compound, system, functional, remark, Em(Mg_Mo–V_Mo) along [-111] [eV], Em(Mg_Mo–V_Mo) along [1-12] [eV], Em of the Mg interstitial/interstitialcy along [-111] [eV], Em of the Mg interstitial/interstitialcy along [1-12] [eV]
interphase-boundary diffusion of Mg along coincidence-matched Mo(110)/Ti-terminated TiN(111), "matched at 14:13 surface cells, rotated by 0.8°, TiN strained by 0.2% and -2.7%", GGA-PBEsol, the same calculation in r2SCAN missed its lab check; an idealized interface, 1.59, 1.59, 0.68, 0.68